formula & case & method & remark & result \\
\hline
F-exchanged α-quartz SiO₂(0001) (9.7 geminal silanols per nm², 6.3 OH→F exchanges per nm²) & one impact of a neutral 50 eV Ar atom, incident along the normal, aimed at a point 0.1 Å from the highest Si atom, on a line that passes 1.10 Å from F 0.1 Å above the top and 1.50 Å from O 0.4 Å below the top, slab at 0 K & r2SCAN molecular dynamics & one trajectory, not a mean & maximum depth d_max of Ar below the topmost host atom (negative above it) -0.03 Å; nearest approach of the impinging particle to any fluorine atom 1.58 Å; nearest approach of the impinging particle to any hydrogen atom 1.87 Å; nearest approach of the impinging particle to any oxygen atom 1.75 Å; nearest approach of the impinging particle to any silicon atom 1.47 Å; highest single-atom silicon recoil energy in the target 9.88 eV \\
free-standing SLG & one impact of a neutral 15 eV Ar atom, incident along the normal, aimed at a point 0.1 Å from the middle of the widest gap between the top atoms, on a line that passes 1.32 Å from C at the top and 1.36 Å from C at the top, slab at 0 K & r2SCAN molecular dynamics & one trajectory, not a mean & maximum depth d_max of Ar below the topmost host atom (negative above it) -1.19 Å; nearest approach of the impinging particle to any carbon atom 2.07 Å; highest single-atom carbon recoil energy in the target 1.33 eV \\
clean amorphous Al₂O₃ surface & one impact of a neutral 25 eV Ar atom, incident along the normal, on a line that passes 0.79 Å from O 0.6 Å below the top and 0.88 Å from Al 1.2 Å below the top, slab at 0 K & r2SCAN molecular dynamics & one trajectory, not a mean; a learned potential made the glass & maximum depth d_max of Ar below the topmost host atom (negative above it) 0.04 Å; nearest approach of the impinging particle to any aluminum atom 1.62 Å; nearest approach of the impinging particle to any oxygen atom 1.72 Å; highest single-atom aluminum recoil energy in the target 6.29 eV; highest single-atom oxygen recoil energy in the target 5.34 eV \\